Computed values

Crystal & Space group & Method & Formation enthalpy [eV per atom] \\
\hline
HfTaNiSi$_2$ & C2/m & r²SCAN & -0.78 \\